Calculated properties

According to SevenNet-0+D3(BJ) (machine-learned potential), In2BiSb (P-4m2) has a C44 of 12.86 GPa, a Hill-averaged Poisson ratio of 0.377, a longitudinal wave velocity of the polycrystalline aggregate of 2.888 km s⁻¹, a speed of sound (shear waves, polycrystal) of 1.284 km s⁻¹ and a θ_D from the mean sound velocity of 129.8 K.